First-principles data

compound; space group; method; mean Bader charge on lithium atoms [e]; mean Bader charge on hafnium atoms [e]; mean Bader charge on oxygen atoms [e]
Hf1 Li8 O6; R-3, rhombohedral; r2SCAN meta-GGA; 0.88; 2.63; -1.61